Computed values

- bare α-Al2O3(0001), Cl atom (bonded to Al of the surface; Cl-surface Al 2.13 Å) of reacted SiH2Cl2 (split into SiH2 (on O) and 2 × Cl (on Al)), coverage 0.73 per nm²: r2SCAN ΔSCF on r2SCAN+rVV10 geometries (remark: not checked against measurements; other products may be lower) Cl 2p3/2 XPS chemical shift referenced to the Cl atom bonded to Si in the free SiH$_2$Cl$_2$ molecule -3.63 eV, Cl 2p3/2 XPS shift due to initial-state effects, relative to Si-bound Cl in SiH$_2$Cl$_2$ vapor -2.67 eV, screening term in ΔE$_B$(Cl 2p3/2) relative to Si-bound Cl in SiH$_2$Cl$_2$(g) -0.96 eV